DFT results

formula	case	functional	remark	adsorption energy before reaction (negative if bound) [eV]	energy of the separated products relative to the separated reactants [eV]	ΔE_rxn from the separated reactants to the separated products, at the most favourable site found [eV]	reaction energy to the adsorbed product state, referenced to the separated reactants, before desorption [eV]	product desorption energy [eV]
α-cristobalite SiO2(101) surface with a single-silanol density of 4.9 nm⁻²	reaction O-H* + GaEt3 → O-GaEt2* + C2H6 (first ligand exchange), A = 1.63 nm² per surface cell	HSE06-D3(BJ)//r²SCAN+rVV10	not checked against measurements	-1.01	-1.51	-1.86	-1.87	0.36